DFT results

* In2SeS (P2/m): HSE06+D3(BJ) electron effective mass 0.14 electron masses
* AuCuSc₁₀ (I4/mmm, no. 139): DFT-r2SCAN density 4.262 g/cm³, mean distance to the nearest neighbour 3.082 Å, mean distance from the Sc site to its first shell of neighbours 3.249 Å
* Ta5Cr (C2/m), -1% uniaxial strain along [001]: DFT-HSE06 volume 17 Å³ per atom
* LaInSc2Te2 (P4mm): DFT-PBEsol volume 27 Å³ per atom
* WC-type CMo: WC+SOC density of states within about 0.2 eV of the Fermi level 0.214 states/eV per atom, mean Fermi velocity 5.618 10⁵ m/s
* Fe5S4 (I4/m): DFT-r2SCAN formation energy -0.4 eV per atom
* wurtzite Si₀.₅Ge₀.₅ (P6₃mc, no. 186), at 1 GPa: WC volume 21 Å³ per atom
* CdMg₃S₆Zn₂ (P3m1, no. 156): PET-MAD-S 1.6+D3(BJ) (machine-learned potential) (remark: without LO-TO splitting) highest zone-center phonon 417 cm⁻¹